First-principles data

formula & symmetry & system & functional & remark & result \\
\hline
KScSe₂ & #160 & - & PET-OMAD-S (machine-learned potential) & - & cell volume per atom 27.8 Å³ per atom \\
In2GaAl2N5 & R3m & +2% uniaxial strain along [1-100] & DD-r2SCANH & - & calculated electronic band gap 2.29 eV \\
Hf₃C₂ & #164 & using the Sc₃C₂ cell parameters & PET-MAD-S 1.6 (machine-learned potential) & doubtful: it relaxed to a cell whose proportions differ from the given one's by over 8%; without LO-TO splitting & highest optical phonon frequency at Γ 545 cm^-1 \\
ZnPb₅Se₆ & #12 & using the Pb₅CdSe₆ cell parameters & optPBE-vdW & - & calculated min. direct gap 1.013 eV \\